DFT results

| Crystal | Method | Remark | Shortest bond from adsorbate Sc to surface Si [Å] | Shortest bond from adsorbate Sc to surface Sc [Å] | Shortest bond from adsorbate C to surface Sc [Å] | Shortest bond from adsorbate H to surface Sc [Å] | Longest Sc-C bond length within the adsorbate [Å] | Longest C-C bond length within the adsorbate [Å] |
|---|---|---|---|---|---|---|---|---|
| Sc(cyclo[CCHCHCHCH])Cp adsorbed on Sc/Si-terminated ScSi(010) (axes c < a < b) | rev-vdW-DF2 | the program warned about an electronic state | 2.80 | 3.43 | 2.32 | 2.23 | 2.52 | 1.47 |